{"formula": "Ga14SiAl5B5As25", "sg": "Cm", "xc": "GGA-PBEsol", "unit cell dimension a [angstrom]": 12.81, "length of lattice vector b [angstrom]": 19.38, "lattice parameter c [angstrom]": 9.489}
{"formula": "PtMgP", "sg": "Pmc2_1", "case": "B incorporated on the P sublattice (B_P) (site 1 of 2), substitution level 1/8", "xc": "r²SCAN", "unit cell dimension a [angstrom]": 3.862, "length of lattice vector b [angstrom]": 8.223, "lattice parameter c [angstrom]": 6.262, "average distance from the impurity site to the 3 nearest atoms [angstrom]": 2.205, "atomic volume change ΔΩ/Ω_0 [%]": -2.666}
{"formula": "Hf4TiN5", "sg": "I4/m", "xc": "r²SCAN", "unit cell dimension a [angstrom]": 7.084, "lattice parameter c [angstrom]": 4.483, "mass density [g/cm³]": 12.28, "average distance from each atom to its closest neighbor [angstrom]": 2.221, "minimum nearest-neighbour distance [angstrom]": 2.216}
{"formula": "FeIr4ZnGa2", "sg": "P4/mmm", "xc": "r²SCAN", "unit cell dimension a [angstrom]": 4.260, "lattice parameter c [angstrom]": 6.006}
{"formula": "Sn3Pb4Te7", "sg": "P-1", "xc": "GGA-PBEsol", "unit cell dimension a [angstrom]": 4.515, "length of lattice vector b [angstrom]": 10.07, "lattice parameter c [angstrom]": 11.05}
{"formula": "Zn6S5Se", "sg": "Cm", "case": "I incorporated on the S sublattice (I_S) (site 3 of 5), substitution level 1/15", "xc": "r²SCAN", "unit cell dimension a [angstrom]": 6.741, "length of lattice vector b [angstrom]": 3.893, "lattice parameter c [angstrom]": 19.26, "average distance from the impurity site to the 4 nearest atoms [angstrom]": 2.796, "atomic volume change ΔΩ/Ω_0 [%]": 4.137}
{"formula": "Sb2AsSe2", "sg": "C2/m", "case": "P incorporated on the Sb sublattice (P_Sb) (3-fold site), substitution level 1/12", "xc": "r2SCAN+D3(BJ)", "unit cell dimension a [angstrom]": 11.13, "length of lattice vector b [angstrom]": 3.989, "lattice parameter c [angstrom]": 12.98, "average distance from the impurity site to the 3 nearest atoms [angstrom]": 2.369, "atomic volume change ΔΩ/Ω_0 [%]": -1.075}
{"formula": "NiRuHfSc", "sg": "F-43m", "case": "Au incorporated on the Ru sublattice (Au_Ru), substitution level 1/8", "xc": "r²SCAN", "unit cell dimension a [angstrom]": 6.400, "average distance from the impurity site to the 8 nearest atoms [angstrom]": 2.832, "atomic volume change ΔΩ/Ω_0 [%]": 1.244}
{"formula": "Mg2TeCl2", "sg": "R-3m", "case": "Sb incorporated on the Te sublattice (Sb_Te), 25% Sb doping", "xc": "r2SCAN+D3(BJ)", "unit cell dimension a [angstrom]": 3.854, "lattice parameter c [angstrom]": 27.73, "average distance from the impurity site to the 6 nearest atoms [angstrom]": 2.871, "atomic volume change ΔΩ/Ω_0 [%]": -0.930}
{"formula": "La8Rh5Co", "sg": "I-4", "xc": "r²SCAN", "unit cell dimension a [angstrom]": 8.905, "lattice parameter c [angstrom]": 9.037}
{"formula": "NbS", "sg": "P-6m2", "lab value": "a = 3.32, c = 3.23 Å (WC type, S-poor, in equilibrium with Nb, X-ray powder diffraction)", "xc": "r²SCAN", "unit cell dimension a [angstrom]": 3.300, "lattice parameter c [angstrom]": 3.314}
{"formula": "CuNi2Y", "sg": "R-3m", "xc": "r²SCAN", "unit cell dimension a [angstrom]": 4.054, "lattice parameter c [angstrom]": 13.43, "mass density [g/cm³]": 7.031, "average distance from each atom to its closest neighbor [angstrom]": 2.450, "minimum nearest-neighbour distance [angstrom]": 2.379}
{"formula": "In2Sb4Se4Te5", "case": "sheet", "xc": "r²SCAN", "unit cell dimension a [angstrom]": 4.141, "length of lattice vector b [angstrom]": 22.01, "distance between the outermost atomic planes [angstrom]": 7.217}
{"formula": "Zn3HgCd3S7", "sg": "R3m", "xc": "r²SCAN", "unit cell dimension a [angstrom]": 3.994, "lattice parameter c [angstrom]": 69.56}
{"formula": "BaCu2O2", "sg": "I41/amd", "case": "H substituting for O, 1 in 12", "xc": "r²SCAN", "unit cell dimension a [angstrom]": 5.742, "lattice parameter c [angstrom]": 9.991, "average distance from the impurity site to the 2 nearest atoms [angstrom]": 1.624, "atomic volume change ΔΩ/Ω_0 [%]": -0.003}
{"formula": "La8As3PS4", "sg": "R-3m", "case": "Se incorporated on the S sublattice (Se_S) (site 2 of 2), substitution level 1/8", "xc": "r²SCAN", "unit cell dimension a [angstrom]": 8.569, "lattice parameter c [angstrom]": 20.86, "average distance from the impurity site to the 6 nearest atoms [angstrom]": 3.066, "atomic volume change ΔΩ/Ω_0 [%]": 0.704}
{"formula": "AlGa4In3Sb8", "sg": "Pm", "case": "Pb incorporated on the In sublattice (Pb_In) (site 1 of 3), substitution level 1/6", "xc": "r²SCAN", "unit cell dimension a [angstrom]": 7.772, "length of lattice vector b [angstrom]": 4.472, "lattice parameter c [angstrom]": 14.81, "average distance from the impurity site to the 4 nearest atoms [angstrom]": 2.917, "atomic volume change ΔΩ/Ω_0 [%]": 1.446}
{"formula": "VZrHf2Se8", "sg": "P2/m", "case": "Ta incorporated on the Hf sublattice (Ta_Hf) (site 1 of 2), substitution level 1/4", "xc": "rVV10", "unit cell dimension a [angstrom]": 6.447, "length of lattice vector b [angstrom]": 3.721, "lattice parameter c [angstrom]": 12.30, "average distance from the impurity site to the 6 nearest atoms [angstrom]": 2.650, "atomic volume change ΔΩ/Ω_0 [%]": -0.152}
{"formula": "Al4PAsSb2", "sg": "Amm2", "case": "Pb incorporated on the Al sublattice (Pb_Al) (next to 2 As and 2 Sb), substitution level 1/24", "xc": "r²SCAN", "unit cell dimension a [angstrom]": 4.188, "length of lattice vector b [angstrom]": 8.316, "lattice parameter c [angstrom]": 11.82, "average distance from the impurity site to the 4 nearest atoms [angstrom]": 2.833, "atomic volume change ΔΩ/Ω_0 [%]": 1.514}
{"formula": "Ti2VIr2CoAl2", "sg": "P-4m2", "case": "Zn substituting for Al, 1 in 8", "xc": "r²SCAN", "unit cell dimension a [angstrom]": 4.288, "lattice parameter c [angstrom]": 6.085, "average distance from the impurity site to the 14 nearest atoms [angstrom]": 2.805, "atomic volume change ΔΩ/Ω_0 [%]": -0.246}
{"formula": "Al4In3P2As5", "sg": "Cm", "xc": "r²SCAN", "unit cell dimension a [angstrom]": 17.87, "length of lattice vector b [angstrom]": 4.102, "lattice parameter c [angstrom]": 10.04}
{"formula": "Ge3C4", "sg": "Cm", "xc": "r²SCAN", "unit cell dimension a [angstrom]": 14.62, "length of lattice vector b [angstrom]": 2.706, "lattice parameter c [angstrom]": 10.70}
{"formula": "Al4MgLi3", "sg": "P-4m2", "case": "Ag incorporated on the Li sublattice (Ag_Li) (14-fold site), substitution level 1/12", "xc": "GGA-PBEsol", "unit cell dimension a [angstrom]": 4.229, "lattice parameter c [angstrom]": 7.502, "atomic volume change ΔΩ/Ω_0 [%]": 0.594}
{"formula": "In5P3As2", "sg": "C2", "case": "Pb incorporated on the In sublattice (Pb_In) (site 3 of 3), substitution level 1/20", "xc": "r²SCAN", "unit cell dimension a [angstrom]": 13.44, "length of lattice vector b [angstrom]": 6.012, "lattice parameter c [angstrom]": 9.500, "average distance from the impurity site to the 4 nearest atoms [angstrom]": 2.734, "atomic volume change ΔΩ/Ω_0 [%]": 1.275}
{"formula": "BiMgBaH", "sg": "P3m1", "xc": "r²SCAN", "unit cell dimension a [angstrom]": 4.828, "lattice parameter c [angstrom]": 5.338}
{"formula": "Al3Ga3InSb7", "sg": "R3m", "xc": "r²SCAN", "unit cell dimension a [angstrom]": 4.394, "lattice parameter c [angstrom]": 75.33}
{"formula": "Be2BO3F", "sg": "R-3c", "case": "Sn incorporated on the B sublattice (Sn_B), substitution level 1/6", "xc": "HSE06", "unit cell dimension a [angstrom]": 4.483, "lattice parameter c [angstrom]": 24.96, "average distance from the impurity site to the 3 nearest atoms [angstrom]": 1.947, "atomic volume change ΔΩ/Ω_0 [%]": 2.075}
{"formula": "AlCu5Co2", "sg": "R-3m", "case": "Ni incorporated on the Co sublattice (Ni_Co), 12.5% Ni doping", "xc": "GGA-PBEsol", "unit cell dimension a [angstrom]": 2.544, "lattice parameter c [angstrom]": 49.28, "average distance from the impurity site to the 12 nearest atoms [angstrom]": 2.521, "atomic volume change ΔΩ/Ω_0 [%]": 0.053}
{"formula": "SrRaS2", "sg": "R-3m", "case": "Se incorporated on the S sublattice (Se_S), substitution level 1/14", "xc": "r²SCAN", "unit cell dimension a [angstrom]": 4.477, "lattice parameter c [angstrom]": 22.11, "average distance from the impurity site to the 6 nearest atoms [angstrom]": 3.227, "atomic volume change ΔΩ/Ω_0 [%]": 0.790}
{"formula": "UAs", "sg": "Fm-3m", "case": "Si substituting for As, 1 in 16", "xc": "GGA-PBEsol", "unit cell dimension a [angstrom]": 5.684, "average distance from the impurity site to the 6 nearest atoms [angstrom]": 2.821, "atomic volume change ΔΩ/Ω_0 [%]": -0.138}
{"formula": "MgS2O7", "sg": "P-1", "case": "Au incorporated on the Mg sublattice (Au_Mg) (site 1 of 2), substitution level 1/4", "xc": "HSE06", "unit cell dimension a [angstrom]": 4.896, "length of lattice vector b [angstrom]": 7.173, "lattice parameter c [angstrom]": 8.498, "average distance from the impurity site to the 6 nearest atoms [angstrom]": 2.331, "atomic volume change ΔΩ/Ω_0 [%]": 3.489}
{"formula": "TaMoS4", "sg": "P-6m2", "case": "I substituting for S (next to 3 Mo), 1 in 16", "xc": "r2SCAN+D3(BJ)", "unit cell dimension a [angstrom]": 3.269, "average distance from the impurity site to the 3 nearest atoms [angstrom]": 2.754, "atomic volume change ΔΩ/Ω_0 [%]": 1.768}